Task: estimate the r2SCAN+rVV10 result for interstitial C in 2H-MoS2 in P63/mmc.
Answer: Bader charge of the C atom (defect charge -1) -1.05 e and Bader charge of the C atom (defect charge -2) -1.04 e

Q: What does r²SCAN give for a C_O center in ordered Hf0.5Zr0.5O2 in Cmmm (at the 4g position coordinated by 1 Hf and 2 Zr atoms, mean bond length 2.10 Å)?
A: The Bader charge of the C atom (defect charge +4) is 1.12 e, the Bader charge of the C atom (defect charge +3) is 0.53 e, the Bader charge of the C atom (defect charge -1) is -1.51 e and the Bader charge of the C atom (defect charge -2) is -1.82 e.